DFT results

Q: What does LAK on r2SCAN geometries give for a Zn atom (neighbours O at 1.94, 1.94 and 2.09 Å; H at 1.62 Å; nearest metal Zn at 2.85 Å; 1.62 Å from the defect) at interstitial H (charge -1; as H on metal; nearest metals Zn at 1.6 Å, Zn at 1.7 Å, In at 3.2 Å, In at 3.4 Å and Zn at 3.4 Å) in a-InGaZnO4 (low density, 5.53 g/cc) (remark: such values missed their lab check; a learned potential made the glass; usually not the lowest form at this charge)?
A: The ⁶⁷Zn quadrupolar coupling constant C_Q is 38.6 MHz and the ηQ is 0.30.